Calculated properties

PBEsol on HSE06 geometries run on h-boron nitride [P6₃/mmc], Be_B-Be_B complex, at the measured lattice, charge +1, spin 3/2, about C1 symmetry, nucleus: N with 1 B at 1.43 Å and 2 Be at 1.58 to 1.62 Å, with the most spin finished: a_iso(¹⁴N) = 4.96 MHz, ¹⁴N anisotropic hyperfine constant b (A∥ = a + 2b) = 8.97 MHz, quadrupolar coupling constant C_Q for nitrogen-14 = 4.44 MHz, net spin within the atom's Voronoi cell = 0.634 electrons
PBEsol on HSE06 geometries run on wurtzite AlN [P63mc], C on N's site next to Ca on Al's site, charge -1, spin 1/2, about C3v symmetry, nucleus: N with 3 Al at 1.82 to 1.84 Å and 1 Ca at 2.19 Å, 3.59 Å from the atom with the most spin, mean of 3 alike finished: a_iso(¹⁴N) = 0.41 MHz, ¹⁴N anisotropic hyperfine constant b (A∥ = a + 2b) = 0.39 MHz, quadrupolar coupling constant C_Q for nitrogen-14 = -1.07 MHz, net spin within the atom's Voronoi cell = 0.006 electrons